First-principles data

At the the study of a defect in HSE06 (with r2SCAN's lattice and size correction) level, a substitutional boron impurity at the silicon site in tetragonal Ac₃Si₆N₁₁ (P4bm) shows a defect's donor level by HSE06, below the conduction-band bottom of 3.85 eV, a defect's acceptor level by HSE06, above the valence-band top of 0.74 eV and a defect's deepest level by HSE06, from the nearer band edge of 0.74 eV.

According to the study of a defect in HSE06 (on r2SCAN's structures), a substitutional aluminum impurity at the beryllium site in cubic BeRb₂SiO₄ (F4̄3m) has a defect's donor level by HSE06, below the conduction-band bottom of 0.45 eV, a defect's acceptor level by HSE06, above the valence-band top of 6.15 eV and a defect's deepest level by HSE06, from the nearer band edge of 0.45 eV.

According to the study of a defect in HSE06 (with r2SCAN's lattice and size correction), a vacant oxygen site in tetragonal zirconia has a defect's donor level by HSE06, below the conduction-band bottom of 1.19 eV and a distance of the anion vacancy's deepest level from a band edge, by HSE06 of 1.19 eV.

According to the study of a defect in HSE06 (with r2SCAN+rVV10's lattice and size correction), As on Se's site in LuSeI (Pmmn) has a defect's donor level by HSE06, below the conduction-band bottom of 2.57 eV, a defect's acceptor level by HSE06, above the valence-band top of 0.98 eV and a defect's deepest level by HSE06, from the nearer band edge of 0.98 eV.

According to the study of a defect in HSE06 (with r2SCAN's lattice and size correction), Ag on Ba's site in BaSi2S5 (I-42d) has a defect's donor level by HSE06, below the conduction-band bottom of 3.30 eV, a defect's acceptor level by HSE06, above the valence-band top of 0.59 eV and a defect's deepest level by HSE06, from the nearer band edge of 0.59 eV.

According to the study of a defect in HSE06 (with r2SCAN+rVV10's lattice and size correction), hydrogen in an interstitial position in tetragonal yttrium oxytelluride (I4/mmm) has a defect's donor level by HSE06, below the conduction-band bottom of 1.16 eV, a defect's acceptor level by HSE06, above the valence-band top of 0.49 eV, a defect's deepest level by HSE06, from the nearer band edge of 0.49 eV and a formation energy of interstitial H⁺ at the valence-band top, from H2 gas, by HSE06 of 1.30 eV.

According to the study of a defect in HSE06 (with r2SCAN+rVV10's lattice and size correction), a vacant oxygen site in orthorhombic niobium dioxide bromide (Pnma) has a defect's donor level by HSE06, below the conduction-band bottom of 0.36 eV and a defect's deepest level by HSE06, from the nearer band edge of 1.07 eV.

At the the study of a defect in HSE06 (on r2SCAN+rVV10's structures) level, a substitutional tellurium impurity at the iodine site in trigonal zinc iodide (P3̄m1) shows a defect's donor level by HSE06, below the conduction-band bottom of 1.61 eV, a defect's acceptor level by HSE06, above the valence-band top of 1.26 eV and a defect's deepest level by HSE06, from the nearer band edge of 1.26 eV.

At the the study of a defect in HSE06 (with r2SCAN's lattice and size correction) level, hydrogen in an interstitial position in tetragonal copper(I) sulfide shows a defect's donor level by HSE06, below the conduction-band bottom of 1.40 eV, a defect's acceptor level by HSE06, above the valence-band top of 1.06 eV, a defect's deepest level by HSE06, from the nearer band edge of 0.65 eV and a formation energy of interstitial H⁺ at the valence-band top, from H2 gas, by HSE06 of 1.83 eV.

According to the study of a defect in HSE06 (with r2SCAN's lattice and size correction), a vacant sulfur site in monoclinic InHgCs₃TeS₃ (P2₁/c) has a defect's donor level by HSE06, below the conduction-band bottom of 1.81 eV, a defect's acceptor level by HSE06, above the valence-band top of 2.19 eV and a distance of the anion vacancy's deepest level from a band edge, by HSE06 of 0.65 eV.

According to the study of a defect in HSE06 (with r2SCAN's lattice and size correction), interstitial H in Li2MgZnAs2 (I-42d) has a defect's donor level by HSE06, below the conduction-band bottom of 0.79 eV, a defect's acceptor level by HSE06, above the valence-band top of 0.98 eV, a defect's deepest level by HSE06, from the nearer band edge of 0.79 eV and a formation energy of interstitial H⁺ at the valence-band top, from H2 gas, by HSE06 of 1.09 eV.

According to the study of a defect in HSE06 (with r2SCAN's lattice and size correction), a vacant sulfur site in monoclinic ordered LiCuHg₀.₅Zn₀.₅Sn₀.₅Si₀.₅S₄ (P2) has a defect's donor level by HSE06, below the conduction-band bottom of 2.22 eV, a defect's acceptor level by HSE06, above the valence-band top of 1.92 eV and a distance of the anion vacancy's deepest level from a band edge, by HSE06 of 0.43 eV.

At the the study of a defect in HSE06 (with r2SCAN+rVV10's lattice and size correction) level, S vacancy in In4S3Cl3 (P-31m) shows a defect's donor level by HSE06, below the conduction-band bottom of 1.90 eV, a defect's acceptor level by HSE06, above the valence-band top of 2.28 eV and a distance of the S vacancy's deepest level from a band edge, by HSE06 of 0.58 eV.

According to a hydrogen-like model (on r2SCAN+rVV10's band mass), a vacant arsenic site in cubic ordered InSb₀.₂₅As₀.₇₅ (P4̄3m) (remark: a hydrogen-like estimate) has a defect's donor level by HSE06, below the conduction-band bottom of 0.00 eV.

At the the study of a defect in HSE06 (with r2SCAN+rVV10's lattice and size correction) level, a substitutional aluminum impurity at the tin site in rhombohedral SnCaN₂ (R3̄m) shows a defect's donor level by HSE06, below the conduction-band bottom of 2.16 eV, a defect's acceptor level by HSE06, above the valence-band top of 0.69 eV and a defect's deepest level by HSE06, from the nearer band edge of 0.69 eV.

According to the study of a defect in HSE06 (with r2SCAN's lattice and size correction), interstitial H in BeSi3As2 (Cmc21) has a defect's donor level by HSE06, below the conduction-band bottom of 0.83 eV, a defect's acceptor level by HSE06, above the valence-band top of 0.47 eV, a defect's deepest level by HSE06, from the nearer band edge of 0.47 eV and a formation energy of interstitial H⁺ at the valence-band top, from H2 gas, by HSE06 of 1.55 eV.

According to a hydrogen-like model (on r2SCAN's band mass), a substitutional hafnium impurity at the scandium site in orthorhombic lanthanum scandate (remark: a hydrogen-like estimate) has a defect's donor level by HSE06, below the conduction-band bottom of 0.02 eV and a defect's deepest level by HSE06, from the nearer band edge of 0.02 eV.

At the the study of a defect in HSE06 (on r2SCAN+rVV10's structures) level, a substitutional zirconium impurity at the protactinium site in monoclinic PaOI₃ (C2/m) shows a defect's donor level by HSE06, below the conduction-band bottom of 1.66 eV, a defect's acceptor level by HSE06, above the valence-band top of 0.37 eV and a defect's deepest level by HSE06, from the nearer band edge of 0.37 eV.

At the the study of a defect in HSE06 (in r2SCAN+rVV10's lattice) level, interstitial H in SbS2 (C2/m) shows a defect's donor level by HSE06, below the conduction-band bottom of 1.04 eV, a defect's acceptor level by HSE06, above the valence-band top of 0.69 eV, a defect's deepest level by HSE06, from the nearer band edge of 0.69 eV and a formation energy of interstitial H⁺ at the valence-band top, from H2 gas, by HSE06 of 0.36 eV.

According to the study of a defect in HSE06 (with r2SCAN+rVV10's lattice and size correction), a vacant sulfur site in monoclinic Sb₂As₂OSe₂S₃ (P2₁) has a defect's donor level by HSE06, below the conduction-band bottom of 1.90 eV and a distance of the anion vacancy's deepest level from a band edge, by HSE06 of 0.78 eV.

According to the study of a defect in HSE06 (with r2SCAN's lattice and size correction), In on Ge's site in Bi2GeO5 (Cmc21) has a defect's donor level by HSE06, below the conduction-band bottom of 3.27 eV, a defect's acceptor level by HSE06, above the valence-band top of 0.55 eV and a defect's deepest level by HSE06, from the nearer band edge of 0.55 eV.

According to the study of a defect in HSE06 (with r2SCAN's lattice and size correction), a vacant oxygen site in tetragonal Ta₂InBa₄TlO₁₂ (P4/m) has a defect's donor level by HSE06, below the conduction-band bottom of 1.71 eV and a distance of the anion vacancy's deepest level from a band edge, by HSE06 of 1.71 eV.

According to the study of a defect in HSE06 (with r2SCAN's lattice and size correction), a vacant oxygen site in rhombohedral SnBa₄O₆ (R3̄c) has a defect's donor level by HSE06, below the conduction-band bottom of 1.51 eV, a defect's acceptor level by HSE06, above the valence-band top of 4.09 eV and a defect's deepest level by HSE06, from the nearer band edge of 1.63 eV.

At the the study of a defect in HSE06 (with r2SCAN+rVV10's lattice and size correction) level, hydrogen in an interstitial position in cubic tin monosulfide (P2₁3) shows a defect's donor level by HSE06, below the conduction-band bottom of 0.86 eV, a defect's acceptor level by HSE06, above the valence-band top of 1.27 eV, a defect's deepest level by HSE06, from the nearer band edge of 0.86 eV and a formation energy of interstitial H⁺ at the valence-band top, from H2 gas, by HSE06 of 0.39 eV.